| formula | symmetry | functional | remark | V/N [Å³ per atom] |
|---|---|---|---|---|
| MnRu3Al2 | P4/mmm | DFT-r2SCAN | not the ground state | 13.3 |
| HgPbTe3Zn | I4mm, no. 107 | DFT-r2SCAN | - | 29.1 |